Calculated properties

According to r²SCAN+rVV10, Hg2Al4GeSiAs8 (C2, No. 5) has a crystal density of 5.36 g/cc, an energy relative to the most stable decomposition products of 30 meV per atom and an energy of cohesion of 3.42 eV atom⁻¹.
At the DFT-r2SCAN level, Eu4ZrN4 (R-3m, No. 166) shows a crystal density of 7.84 g/cc, an energy relative to the most stable decomposition products of 34 meV per atom, an energy of cohesion of 5.06 eV atom⁻¹ and a density of states at the Fermi energy of 0.54 per eV per atom.